## the first intermediate in the aqueous cleavage of the Si-N bond of Si(NH2)2F-NHSiH3 (a cluster model of silicon nitride) by OH⁻ with N(CH3)4⁺, 3 further explicit waters, etchant at 1 mol/L, its parts already together, associative path; at this point: adduct
B3LYP-D4/C-PCM results
Si-N distance (bond to the leaving group): 1.755 Å
Si-O distance (new bond): 1.784 Å
angle between the new bond and the bond to the leaving group: 94 degrees